DFT results

| Formula | Space group | Case | Method | Remark | Result |
|---|---|---|---|---|---|
| monoclinic HfO2 | P21/c | Ti on Hf's site next to interstitial N, net spin 0 μB at charge +1 and 1 μB at charge 0, in a metastable form at charge 0 | HSE06 hybrid DFT | one charge is never the lowest (negative U); such energies were too low in their lab check | vertical transition energy for radiative electron capture, initial charge state +1 1.18 eV; vertical absorption energy for exciting an electron from the defect at charge 0 to the conduction band 3.08 eV |
| rutile TiO2 | P42/mnm | Ir on Ti's site, net spin 1 μB at charge 0 and 0 μB at charge -1 | HISS | depends on the cell's size; such values missed their lab check | vertical transition energy for radiative electron capture, initial charge state 0 1.00 eV; vertical absorption energy for exciting an electron from the defect at charge -1 to the conduction band 2.51 eV |